DFT results

At the r2SCAN+rVV10 level, the tetragonal polymorph of Hf0.5Zr0.5O2 (P42/nmc) with tellurium replacing 12.5% of the host cations (zero pressure, one Hf14Zr14Te4O64 SQS) (remark: the tetragonal cell is distorted, and is tetragonal only on average; the cell is held, and may deform if free) shows a Z*(Te), mean of 5.35 e, a Z*(Hf), mean of 5.31 e, a Z*(Zr), mean of 5.39 e and a Z*(O), mean of -2.68 e. At the r2SCAN+rVV10 level, polar orthorhombic (Pca21) ZrO2 with Te on 12.5% of the cation sites (stress-free, one quasi-random Zr28Te4O64 cell) shows a Z*(Te), mean of 5.53 e, a Z*(Zr), mean of 5.43 e and a Z*(O), mean of -2.72 e. At the r2SCAN+rVV10 level, the tetragonal polymorph of HfO2 (P42/nmc) with tellurium replacing 12.5% of the host cations (zero pressure, one Hf28Te4O64 SQS) (remark: the tetragonal cell is distorted, and is tetragonal only on average) shows a Z*(Te), mean of 5.12 e, a Z*(Hf), mean of 5.25 e and a Z*(O), mean of -2.62 e. According to r2SCAN+rVV10, Pca2₁ HfO2 with 3.12% Te on the cation sites (zero pressure, one Hf31TeO64 SQS) has a Z*(Te), mean of 5.57 e, a Z*(Hf), mean of 5.22 e and a Z*(O), mean of -2.62 e.